Simulation summary

Within HSE06, a single N-for-Se substitution in a freestanding 2H-WSe2 monolayer strained in plane to εxx = εyy = +2% (remark: a lower bound, as the guest's own compounds aren't counted; not checked against measurements) is found to have an E_form of the neutral defect, W-rich, N reference: N2 gas of 0.85 eV and an E_form of the neutral defect, Se-rich, N reference: N2 gas of 1.80 eV. Ir on W's site in free-standing monolayer 2H-WS2 was studied in rev-vdW-DF2 (remark: a lower bound, as the guest's own compounds aren't counted; not checked against measurements), where its formation energy of the neutral defect under W-rich conditions, with μ_Ir referenced to fcc Ir equals 4.15 eV and its formation energy of the neutral defect under S-rich conditions, with μ_Ir referenced to fcc Ir equals 1.66 eV. Within r²SCAN+rVV10, an adatom of Co on free-standing monolayer h-BN (remark: not checked against measurements) is found to have an E_form of the neutral defect relative to bulk hcp Co of 4.13 eV. Within rev-vdW-DF2, Ni on Te's site in free-standing monolayer 2H-MoTe2 (remark: a lower bound, as the guest's own compounds aren't counted; not checked against measurements) is found to have a formation energy of the neutral defect under Mo-rich conditions, with μ_Ni referenced to fcc Ni of 2.37 eV and a formation energy of the neutral defect under Te-rich conditions, with μ_Ni referenced to fcc Ni of 2.64 eV. Within HSE06, Y on Mo's site in free-standing monolayer 2H-MoSe2 (remark: a lower bound, as the guest's own compounds aren't counted; not checked against measurements) is found to have a formation energy of the neutral defect (Mo-rich, Y from hcp Y) of 0.46 eV and a formation energy of the neutral defect (Se-rich, Y from hcp Y) of -1.85 eV. Within HSE06, the Ti adatom adsorbed above the outer Se atomic plane of free-standing monolayer Janus 2H-WSSe (remark: the same atoms are lower as another defect; not checked against measurements) is found to have an E_form of the neutral defect relative to bulk hcp Ti of 3.18 eV. Within HSE06, W_Hf point defect in suspended monolayer 1T-HfS2 (remark: a lower bound, as the guest's own compounds aren't counted; not checked against measurements) is found to have a formation energy at q = 0 under hafnium-rich conditions with body-centered cubic tungsten as the W source of 4.49 eV and a formation energy at q = 0 under sulfur-rich conditions with body-centered cubic tungsten as the W source of -0.82 eV. P substituting for In in free-standing monolayer InSe was studied in HSE06 (remark: not checked against measurements), where its formation energy when neutral (from black P and solid In) equals 2.42 eV. an adatom of K on free-standing monolayer 2H-MoS2 was studied in HSE06 (remark: depends on the cell's size; not checked against measurements), where its uncharged-defect formation energy (μ_K from bulk bcc K) equals -0.80 eV. Zr interstitial inside the layer of free-standing monolayer 1T-ZrSe2 was studied in HSE06 (remark: depends on the cell's size; the same atoms are lower as another defect; not checked against measurements), where its E_form of the neutral defect relative to bulk hcp Zr equals 1.04 eV, its zero-charge formation energy in Zr-rich growth conditions equals 1.04 eV and its zero-charge formation energy in Se-rich growth conditions equals 5.74 eV. Within r²SCAN+rVV10, a vacancy of Pd in free-standing monolayer PdSe2 (pentagonal) (remark: not checked against measurements) is found to have an uncharged-defect formation energy (μ_Pd from bulk fcc Pd) of 2.18 eV, a zero-charge formation energy in Se-rich growth conditions of 1.67 eV and a zero-charge formation energy in Pd-rich growth conditions of 2.18 eV. Within HSE06, Se_S point defect in suspended monolayer 1T-SnS2 (remark: a lower bound, as the guest's own compounds aren't counted; not checked against measurements) is found to have an E_f(q = 0), Sn-rich, μ_Se = μ(solid Se) of -0.58 eV and an E_f(q = 0), S-rich, μ_Se = μ(solid Se) of 0.10 eV. free-standing single layer of 1T-HfSe2 with one adsorbed selenium atom was studied in r²SCAN+rVV10 (remark: depends on the cell's size; not checked against measurements), where its E_f(q = 0), referenced to bulk Se equals 1.04 eV, its zero-charge formation energy in Hf-rich growth conditions equals 3.25 eV and its zero-charge formation energy in Se-rich growth conditions equals 1.04 eV. Within r²SCAN+rVV10, Cl_ads on free-standing monolayer puckered GeS (remark: not checked against measurements) is found to have an E^f[D^0] with Cl2(g) as the reservoir of -0.81 eV. Re substituting for Ti in free-standing monolayer TiS3 was studied in rev-vdW-DF2 (remark: depends on the cell's size; a lower bound, as the guest's own compounds aren't counted; not checked against measurements), where its formation energy of the neutral defect (Ti-rich, Re from hcp Re) equals 3.55 eV and its formation energy of the neutral defect (S-rich, Re from hcp Re) equals -0.61 eV. Within r²SCAN+rVV10, Ge on Se's site in free-standing monolayer 1T-PtSe2 (remark: not checked against measurements) is found to have a formation energy when neutral (from diamond-structure Ge and solid Se) of 1.30 eV. Cl_Te in free-standing monolayer 2H-WTe2 was studied in r²SCAN+rVV10 (remark: depends on the cell's size; a carrier spreads over the cell; not checked against measurements), where its defect formation energy in the neutral charge state, with chemical potentials set by Cl2 gas and solid Te equals 0.26 eV.